First-principles data

With PBEsol ΔSCF on r²SCAN+rVV10 geometries, we obtain for a surface Ti atom (bonded to 2 O and 3 N, and to O of the adsorbate; 1.1 Å below the adsorbate-free surface's top heavy atom; one of 3 alike) beside reacted OH (split into O (on Ti) and H2O (with OH from the slab, with no bond to the surface)) on (111) surface of TiN with a full oxygen overlayer where the next nitrogen layer would lie and hydrogen on every third oxygen atom (adsorbed at an areal density of 1.08/nm²) (remark: its lab check passed, but had no case like this; an idealized termination; other products may be lower) a Ti 2p3/2 core-level shift with respect to the substrate line of 0.55 eV. Calculations on a surface Ti atom (bonded to 8 Si, and to S of the adsorbate; level with the adsorbate-free surface's top heavy atom) beside intact adsorbed EtSH on bare C54-TiSi2(001) (coverage 0.64 per nm²) with r²SCAN ΔSCF on r²SCAN+rVV10 geometries (remark: its lab check passed, but had no case like this; the thin slab distorts; the surface is metastable, as it has a lower form) yield a Ti 2p3/2 core-level shift with respect to the substrate line of 0.51 eV, a Ti 2p3/2 initial-state shift vs. the substrate line of 0.84 eV and a final-state relaxation term in BE(Ti 2p3/2) − BE(substrate Ti 2p3/2) of -0.33 eV.